First-principles data

Boron incorporated on the silicon sublattice in quartz (silicon(IV) oxide) [#154] (total spin moment of 2 μB in the +1 charge state and 1 μB in the 0 charge state, with a metastable structure in the 0 charge state) was studied in DD-r2SCAN (remark: the same atoms are lower as another defect; such values missed their lab check), where its Franck–Condon shift dFC in charge state +1, from the geometry of charge state 0 equals 1.58 eV, its Huang–Rhys S of the final charge state +1 after a vertical transition at the geometry of charge state 0 equals 32, its effective phonon energy at charge +1, +1/0 configuration coordinate equals 43 meV, its Franck–Condon shift dFC in charge state 0, from the geometry of charge state +1 equals 2.17 eV, its Huang–Rhys S of the final charge state 0 after a vertical transition at the geometry of charge state +1 equals 53 and its effective phonon energy at charge 0, +1/0 configuration coordinate equals 37 meV.
Within RPBE//rev-vdW-DF2, the reaction TaH3(Cp)* → TaH2(Cp)* + H* on N-terminated ε-TaN(10-11) (remark: this method puts whole depositions too far uphill) is found to have a reaction energy with each species adsorbed separately of -0.54 eV.
RuO3* → RuO2* + O* on Ru(0001) precovered with 3.9 C/nm² (lateral cell area: 1.02 nm²) was studied in rev-vdW-DF2 (remark: this method puts whole depositions too far uphill; the layer rearranges into a higher form than its reference, and a lower one may exist; an adsorbed state may be short-lived; the search may have missed a lower arrangement of the layer), where its reaction energy with each species adsorbed separately equals -0.70 eV.
Within LAK on r2SCAN geometries, a Zn atom (bonded to 4 O; 2.85 Å from the defect) at an O vacancy (charge 0; the missing O was bonded to 1 In, 1 Ga and 1 Zn; nearest metals In at 1.5 Å, Zn at 1.7 Å, Ga at 2.7 Å, Zn at 2.9 Å and Zn at 3.5 Å) in reduced-density amorphous InGaZnO4 (ρ = 4.75 g cm⁻³) (remark: such values missed their lab check; a learned potential made the glass; includes a lasting rearrangement of the glass) is found to have a ⁶⁷Zn quadrupolar coupling constant C_Q of 23.0 MHz.
Within r2SCAN+rVV10, the reaction C4H12NSi* + H2O → C4H13NOSi + H* at a full inhibitor layer of bis(dimethylamino)dimethylsilane (bound by SiMe2(NMe2)2 + H* → SiC4H12N* + C2H7N; 2.0 per nm²) on β-Si3N4(0001) with 6.0 × 10¹⁴ cm⁻² OH and 6.0 × 10¹⁴ cm⁻² NH (slab cell with a surface area of 1.50 nm²) (remark: this method missed its lab check on layers' densities and losses; the slab has a lower form) is found to have an activation energy Ea referenced to the adsorbed state of 1.45 eV, an apparent barrier (transition state vs. separated reactants) of 1.01 eV, a reaction energy from the separated reactants to the adsorbed products of -0.36 eV, a ΔE, separated reactants → separated products of 0.63 eV and a reaction energy for desorption of the gaseous product of 0.99 eV.
Within r2SCAN on HSE06 geometries, magnesium incorporated on the zirconium sublattice in baddeleyite (zirconium(IV) oxide) (charge -1, spin 1/2, about C1 symmetry, nucleus: O with 3 Zr at 2.03 to 2.18 Å, 2.87 Å from the atom with the most spin) (remark: this charge is never the stable one) is found to have an electric quadrupole interaction constant eQV_zz/h of O-17 of -1.08 MHz and a N↑ − N↓ in the atom's Voronoi cell of 0.041 electrons.
The reaction H2O(g) → O(surface) + H2(g) on initially unpassivated platinum (111) surface with oxygen adsorbed to an areal density of 7.5 atoms/nm² (A = 0.80 nm² per surface cell) was studied in rev-vdW-DF2//r2SCAN+rVV10 (remark: r2SCAN+rVV10 missed its lab check; a rebuilt layer, which a real surface needn't reach; r2SCAN+rVV10's magnetism here may be an artefact), where its cumulative average reaction energy up to this coverage, starting from zero equals 1.39 eV.
Within r2SCAN-D4/SMD//B3LYP-D4, the aqueous cleavage of the Si-O bond of Si(OH)2-O in the ring Si(OH)2O(Si(OH)2O)3 (a cluster model of SiO2) by OH⁻ (3 added explicit waters, c(etchant) = 1 mol/L, along the associative path) (remark: this method missed its lab check) is found to have a free energy of activation ΔG_act (25 °C, max. rise from reactants or any prior minimum) of 56.0 kJ/mol and a log10 of the per-bond transition state theory rate in s⁻¹ at 25 °C in 1 M etchant of 3.0.